Computed values

calcium yttrium nickel selenide CaYNiSe3 in C2/m | DFT-r2SCAN | max. atomic-sphere spin moment m_s 0.84 μB
scandium titanium selenide Sc6TiSe8 in Fm-3m | DFT-r2SCAN | max. atomic-sphere spin moment m_s 1.34 μB
cobalt chromium selenide CoCr2Se4 in C2/m | DFT-r2SCAN | max. atomic-sphere spin moment m_s 2.81 μB
intermetallic TiMnIrAl in I-4m2 | DFT-r2SCAN | max. atomic-sphere spin moment m_s 3.61 μB
strontium manganese niobium oxide Sr2MnNbO6 in I4/m | r2SCAN+U | max. atomic-sphere spin moment m_s 3.27 μB
Ag2CoTi2S6 in C2/m | DFT-r2SCAN | max. atomic-sphere spin moment m_s 0.38 μB
intermetallic V2NiPt3 in Pmm2 | DFT-r2SCAN | max. atomic-sphere spin moment m_s 0.76 μB
rubidium cobalt bromide Rb2CoBr4 in Pnma | r2SCAN+U+rVV10 | max. atomic-sphere spin moment m_s 2.58 μB | ΔE (lowest non-altermagnetic order minus lowest altermagnetic order) -1.5 meV per magnetic atom
manganese phosphide Mn3P in I-4 | DFT-r2SCAN | max. atomic-sphere spin moment m_s 3.41 μB | ΔE (lowest non-altermagnetic order minus lowest altermagnetic order) -18 meV per magnetic atom
intermetallic Hf3Mn2Ga4 in C2/m | DFT-r2SCAN | max. atomic-sphere spin moment m_s 3.36 μB
TaVPt14 in P4/mmm | DFT-r2SCAN | max. atomic-sphere spin moment m_s 1.35 μB